At the HSE06 level, a neutral zirconium vacancy defect in ZrCuSn [P6_3mc] (36-atom cell, from the pure elements) (remark: doubtful: it includes the strain energy of another functional's geometry) shows a formation energy of 1.7 eV. At the RS-DDH level, ErAl3B4O12 [R32] shows a largest spin moment on one atom of 2.980 μB.